Computed values

Crystal & Space group & Case & Functional & Remark & Result \\
\hline
Pb2TeS & Ima2 & - & optB88-vdW & doubtful & density of electronic states g(E) within roughly 0.2 eV on either side of the Fermi level 0.136 states/eV per atom \\
MnFeSe2 & P-4m2 & - & rev-vdW-DF2 & - & magnetic moment 0.76 Bohr magnetons per atom \\
BeHgZn₆S₈ & P3m1 & - & PET-MAD-S 1.6 (machine-learned potential) & - & bulk modulus B 74 GPa \\
ordered WS₀.₅Se₁.₅ & P3m1 & ε_[11̄00] = +1%, uniaxial & PBE+D3(BJ) & - & atomic volume 19.3 Å^3/atom \\